First-principles data

[DFT (PBEsol)] Rh3Ni (Pmmm), (110) surface, 6.5 Å film: surface energy per unit area = 2.35 J/m2
[SevenNet-0 (machine-learned potential)] TaRh (P4/nmm), (001) surface, 17.9 Å film: surface energy per unit area = 2.84 J/m2